DFT results

crystal & system & functional & remark & nearest-neighbor distance of Ag [Å] \\
\hline
interstitial Ag in OH-containing a-SiO2 at one OH group per six Si & charge state q = +1, lowest-energy site per supercell, averaged over supercells & r2SCAN & this method missed its lab check; the glass is a bond-switching model & 2.35 \\
additional silver atom in the amorphous Al3O3N matrix & charge state q = 0, lowest-energy site per supercell, averaged over supercells & r2SCAN & this method missed its lab check; a learned potential made the glass & 2.26 \\